compound & symmetry & system & functional & substitution energy [eV] \\
\hline
rhombohedral MgPbSe2 & #166 & Sb_Mg defect, 1 in 7 & PET-OMat-S (machine-learned potential) & 2.44 \\